With PBEsol, we obtain for wolframite-type scandium tantalate (-2% strain applied along the [100] axis) a static permittivity of 23.6. Calculations on orthorhombic Ba$_{3}$CaTe$_{4}$ (Cmmm) ((001)-plane biaxial strain: -2%) with r2SCAN yield a volume of 40.1 Å³/atom. Calculations on tetragonal AlBAs$_{2}$ (P-4m2) ((001)-plane biaxial strain: +0.75%) with PET-MAD-S 1.6 (machine-learned potential) yield an energy relative to the unstrained cell of 1.151 meV/atom and a mean in-plane stress, positive in tension of 1.340 GPa. With r2SCAN, we obtain for Sc3FeRh2 (P4/mmm) (remark: doubtful; without LO-TO splitting) a top optical phonon of 306 cm-1. Calculations on orthorhombic strontium peroxide (Cmcm) (+2% equibiaxial strain in (001), other strain components zero) with HSE06 yield a calculated band gap of 4.30 eV. Calculations on Ca3Mg2Cu2As4 (P-3m1) with r2SCAN yield a lowest optical phonon at the zone centre (negative if imaginary) of 62.19 cm⁻¹, a mean lattice thermal conductivity at 300 K of 4.269 W/(m K), a lattice thermal conductivity across the c axis at 300 K of 5.144 W/(m K), a lattice thermal conductivity along the c axis at 300 K of 2.519 W/(m K) and a mean lattice thermal conductivity at 300 K with a single isotope of each element of 4.324 W/(m K). Calculations on LaTlO3 (P63/mmc) with SevenNet-0 (machine-learned potential) (remark: without LO-TO splitting) yield a top optical phonon of 500 cm-1. Calculations on trigonal RbLiSnCl$_{6}$ (P312) ((0001)-plane biaxial strain: +0.8%) with HSE06 yield a volume of 31.0 Å³/atom. With r2SCAN+D3(BJ), we obtain for tetragonal Ba$_{2}$H$_{2}$BrI (P4mm) an energy of formation of -1.69 eV/atom. With HSE06, we obtain for wurtzite magnesium selenide (P6$_{3}$mc) (+1.5% strain applied along the [1-100] axis) a volume of 26.4 Å³/atom. With PBEsol, we obtain for cubic TiCu$_{2}$Ga (F-43m) an elastic constant C44 of 88.23 GPa, a Drude plasma energy (mean over directions) of 4.334 eV, a resistivity times mean free path, ρλ (mean over directions) of 11.37 10⁻¹⁶ Ω m² and a Poisson's ratio (Hill average) of 0.360. With r2SCAN, we obtain for orthorhombic Si$_{3}$C (Imm2) (-4.5% equibiaxial strain in (001), other strain components zero) a lowest optical phonon at the zone centre (negative if imaginary) of 56.16 cm⁻¹. Calculations on tetragonal iron digermanide (I4/mcm) (-2.4% strain applied along the [001] axis) with r2SCAN yield a net moment of 0.55 μB/atom. Calculations on indium gallium aluminum antimonide (InGaAl₂Sb₄) (P4̄m2, no. 115) with vdW-DF3-opt2 yield an energy of formation of -0.13 eV/atom. Calculations on monoclinic SrCaSe$_{4}$ (P2/c) with r2SCAN yield an energy of formation of -1.48 eV/atom. With r2SCAN, we obtain for Ru4Zn2AlGe (P4/mmm) a phonon-limited resistivity at 300 K of 13.8 μΩ cm.